| Compound | Case | Functional | Remark | Result |
|---|---|---|---|---|
| clean (100) surface of TiN | surface Ti atom (bonded to 5 N, and to C of the adsorbate; 0.1 Å above the adsorbate-free surface's top heavy atom) beside intact adsorbed Mo(CO)6, surface concentration Γ = 0.86 nm⁻² | PBEsol ΔSCF on r2SCAN+rVV10 geometries | its lab check passed, but had no case like this; its calibration, in a metal, may not carry over | Ti 2p3/2 BE (vs. EF, one-point calibration to experiment) 454.68 eV |
| bare C54-TiSi2(001) | surface Ti atom (bonded to 8 Si, and to Cl of the adsorbate; 0.1 Å above the adsorbate-free surface's top heavy atom; one of 2 alike) beside intact adsorbed ZrCl4, coverage 0.64 per nm² | r2SCAN ΔSCF on r2SCAN+rVV10 geometries | its lab check passed, but had no case like this; the thin slab distorts; the surface is metastable, as it has a lower form; partly dissociated, with a bond stretched by over 18%; its calibration, in a metal, may not carry over | Ti 2p3/2 BE (vs. EF, one-point calibration to experiment) 454.11 eV |
| non-crystalline HfO2 confined between the (001) faces of two TiN electrodes | Ti atom (bonded to 5 N at 1.97 to 2.13 Å; in the electrode's outer plane) in a stack | r2SCAN ΔSCF | atoms' shifts narrowly missed their lab check; one small model of the interface; the stack has a lower, rebuilt form | Ti 2p3/2 BE (vs. EF, calibrated to one measured line) 454.98 eV; Ti 2p chemical shift from the mean binding energy in the electrode interior -0.20 eV |
| hydroxylated (001) surface of anatase TiO2 with 4.7 terminal OH groups per nm² | Ti atom (in Cl3Ti; bonded to 3 Cl, and to 2 O of the surface) of the adsorbed product of the step O-H* + TiCl4 → O-TiCl3* + HCl, surface concentration Γ = 0.78 nm⁻² | r2SCAN ΔSCF on r2SCAN+rVV10 geometries | its lab check passed, but had no case like this; the real surface's full reconstruction is left out; its calibration, in a metal, may not carry over; the product may have lower forms; less sure, as electrons probably drifted into a level that the hole pulls down; less sure for a transition metal in a compound | Ti 2p3/2 XPS peak position on a binding-energy scale zeroed at the adsorbate-free surface's vacuum level and calibrated with one measured line 463.38 eV |